{"formula": "CsIBr6", "sg": "No. 148", "xc": "MS1", "volume [Å³/atom]": 40.1}
{"formula": "CFN", "sg": "No. 59", "xc": "rVV10", "volume [Å³/atom]": 16.7}